PtPdTe2O6 (space group P-1, No. 2) | revM06 (remark: doubtful: it includes the strain energy of another functional's geometry) | ΔH_mix relative to PdTeO3 (P21/m) and PtTeO3 (P21/m) -1.316 meV/atom